Compound	Case	Functional	¹⁴N isotropic hyperfine coupling constant [MHz]	¹⁴N dipolar HFCC A_dip (A∥ = A_iso + 2A_dip) [MHz]	¹⁴N NQCC [MHz]	net spin within the atom's Voronoi cell [electrons]
Al1 N1	S_{N}–Hf_{Al} pair, charge +1, spin 1/2, about Cs symmetry, nucleus: N with 3 Al at 1.86 to 1.88 Å and 1 Hf at 2.11 Å, 2.11 Å from the atom with the most spin	PBEsol on HSE06 geometries	-1.24	2.06	-0.63	0.054